Computed values

When tetragonal Zn4SSePo2 in I-42m is calculated with PET-MAD-S 1.6 (machine-learned potential), the bulk modulus B_0 is 52 GPa.
When orthorhombic V2WFe4Ga in Pmmm is calculated with r²SCAN (remark: doubtful), the bulk modulus B_0 is 150 GPa.